First-principles data

Compound  Symmetry  System  Theory  Remark  Result  observed
BaZnS2  R-3m  -  PBEsol  -  volume 35.7 Å3/atom  -
hafnium trisulfide  P2<sub>1</sub>/m, monoclinic  -  HSE06+D3  without LO-TO splitting  highest optical phonon frequency at Γ 554 cm⁻¹  highest zone-centre phonon = 525 cm⁻¹ (ZrSe3 type, Bu mode, S-S pair stretch, infrared transmission)
V<sub>4</sub>CrFe  P4/mmm, tetragonal  +1% biaxial strain in the (001) plane  PBEsol  -  minimum optical phonon frequency ω<sub>min</sub> at the Γ point (imaginary modes negative) 111.6 cm⁻¹  -
SrTiF<sub>5</sub>  C2/c, monoclinic  at 1.5 GPa  r2SCAN  -  lattice parameter along the a axis 9.376 Å; b 6.759 Å; length of lattice vector c 7.861 Å; ρ 3.385 g/cm^3; mean nearest-neighbor separation 2.011 Å; minimum first-shell distance around Sr 2.386 Å  -